bare TiN(100), reaction NiCp2 → C10H9Ni* + H* (by C-H scission, with the H going to the surface's N; NiCp2 = bis(cyclopentadienyl)nickel), 1.16 nm² cell
functional: optB88-vdW//r²SCAN+rVV10
remark: not checked against measurements
reaction energy with the products still adsorbed, referenced to the separated reactants: -1.24 eV

NH2-terminated α-cristobalite SiO2(101) (4.9 NH2/nm²), reaction N-H* + Ru(tmm)(CO)3 → N-Ru(CO)3(tmm·H)* (Ru(tmm)(CO)3 = tricarbonyl(trimethylenemethane)ruthenium), supercell area of 1.63 nm²
functional: r²SCAN+rVV10
remark: not checked against measurements; the slab has a lower form; the surface is metastable, as it has a lower form
reaction energy with the products still adsorbed, referenced to the separated reactants: -0.25 eV

amorphous MoO3, OH coverage 4.1 nm⁻² (native MoOx model), reaction O-H* + HfCl4 → O-HfCl3* + HCl at a full inhibitor layer of bis(dimethylamino)dimethylsilane (bound by SiMe2(NMe2)2 + H* → SiC4H12N* + C2H7N; 2.0 per nm²), less one molecule per cell,, supercell area of 1.46 nm²
functional: rev-vdW-DF2//r²SCAN+rVV10
remark: not checked against measurements; one patch of a glass that a learned potential made
reaction energy with the products still adsorbed, referenced to the separated reactants: -0.61 eV
overall reaction energy, separated reactants to separated products: -0.31 eV

bare tungsten(110), reaction HfCl4 → HfCl3* + Cl* at a full inhibitor layer of (tert-butyl)(dimethylamino)dimethylsilane (bound by SiMe2(tBu)(NMe2) → SiC8H20N* + ½ H2; 2.0 per nm²), supercell area of 1.48 nm²
functional: optB88-vdW//r²SCAN+rVV10
remark: not checked against measurements; the inhibitors move aside, over an unknown barrier
reaction energy with the products still adsorbed, referenced to the separated reactants: -0.66 eV

a-HfO2 (6.7 OH/nm²), reaction OH* + BuSH → SBu* + H2O (BuSH = butanethiol), supercell area of 1.19 nm²
functional: HSE06-D3(BJ)//r²SCAN+rVV10
remark: not checked against measurements; one patch of a glass that a learned potential made
reaction energy with the products still adsorbed, referenced to the separated reactants: -1.21 eV
overall reaction energy, separated reactants to separated products: -0.36 eV
desorption energy E_des of the gas-phase product: 0.85 eV

bare Mo(110), reaction MoO2Cl2 → MoO2Cl* + Cl* at a full inhibitor layer of pinacolborane (bound by HBpin → BC6H12O2* + ½ H2; 2.6 per nm²), 1.54 nm² cell
functional: rev-vdW-DF2//r²SCAN+rVV10
remark: not checked against measurements; other bonds change too
reaction energy with the products still adsorbed, referenced to the separated reactants: -2.90 eV

bare copper(100), reaction Ru(tmm)(CO)3 → C7H5O3Ru* + H* (by C-H scission; Ru(tmm)(CO)3 = tricarbonyl(trimethylenemethane)ruthenium), supercell area of 1.01 nm²
functional: rev-vdW-DF2//r²SCAN+rVV10
remark: not checked against measurements
reaction energy with the products still adsorbed, referenced to the separated reactants: -0.10 eV

a-Al2O3 (F coverage: 7.2 nm⁻²), reaction [C6H7N]* + HfCl4 → [C6H7N]·HfCl4 at a full inhibitor layer of aniline (bound by aniline → aniline*; 0.9 per nm²), supercell area of 1.11 nm²
functional: ωB97M-V//r²SCAN+rVV10
remark: not checked against measurements; one patch of a glass that a learned potential made; the slab has a lower form
overall reaction energy, separated reactants to separated products: 1.16 eV

Ru(0001), with a quarter layer of O in hcp hollows (2×2), reaction [C4H9S]* + HfCl4 → Cl* + [C4H9S]HfCl3* at a full inhibitor layer of butanethiol (bound by BuSH → C4H9S* + ½ H2; 5.7 per nm²), less one molecule per cell,, 1.76 nm² cell
functional: r²SCAN+rVV10
remark: not checked against measurements; the reference layer relaxed to a lower form
reaction energy with the products still adsorbed, referenced to the separated reactants: -0.38 eV
overall reaction energy, separated reactants to separated products: 1.85 eV

bare c-TaN(100) (distorted), reaction HfCp(OMe)3 → C8H13HfO3* + H* (by C-H scission, on the surface's metal atoms; HfCp(OMe)3 = (cyclopentadienyl)trimethoxohafnium), supercell area of 1.54 nm²
functional: RPBE//r²SCAN+rVV10
remark: not checked against measurements; a structure isn't fully relaxed; its electronic state is in doubt; the ideal slab's distortion is peculiar to this cell
reaction energy with the products still adsorbed, referenced to the separated reactants: -1.07 eV

Si(100)-(2×1), with one H on each dimer atom, reaction Hf(OiPr)4 → HfC12H28O4(H)* (in which the surface's Si-H bond parts, with what it took from the surface in brackets; Hf(OiPr)4 = tetraisopropoxohafnium), 2.36 nm² cell
functional: HSE06-D3(BJ)//r²SCAN+rVV10
remark: not checked against measurements; other bonds change too
reaction energy with the products still adsorbed, referenced to the separated reactants: -0.64 eV